gas-phase silylation reaction CoCl₂ + Si₂H₆ → Co(SiH₃)Cl + SiH₃Cl
functional: ωB97X-D3(BJ)
Co–Cl bond distance (reacting bond, first reactant): 2.09 Å
MBO of the reacting Co–Cl bond in reactant 1: 1.13
Hirshfeld atomic charge on cobalt in reactant 1: 0.44 e
d(Si–Si) of the reacting bond in the second reactant: 2.33 Å
Mayer bond order of the reacting Si–Si bond in the second reactant: 0.95
q(Si) (Hirshfeld, reacting atom of reactant 2): 0.2 e

gas-phase silylation Co(tmeda)Cl2 + SiHCl3 → Co(SiCl3)(tmeda)Cl + HCl, tmeda: tetramethylethylenediamine
functional: ωB97X-D3(BJ)
Co–Cl bond distance (reacting bond, first reactant): 2.21 Å
MBO of the reacting Co–Cl bond in reactant 1: 0.85
Hirshfeld atomic charge on cobalt in reactant 1: 0.26 e
H–Si bond length (reacting bond, second reactant): 1.47 Å
Mayer bond order (MBO) of the reactive H–Si bond in the second reactant: 0.94